Calculated properties

Compound	Case	Theory	Remark	A(¹¹⁹Sn) principal value (smallest in magnitude) [MHz]	A(¹¹⁹Sn) principal value (middle in magnitude) [MHz]	Principal ¹¹⁹Sn hyperfine coupling constant of largest magnitude [MHz]
cassiterite (tin(IV) oxide)	indium-on-tin substitution ($\mathrm{In_{Sn}}$), charge 0, spin 1/2, about Cs symmetry, nucleus: Sn with 6 O at 2.06 to 2.08 Å, 4.78 Å from the atom with the most spin, mean of 2 alike	HSE06 hybrid DFT	the isotropic part lacks core polarization	15.4	18.0	18.0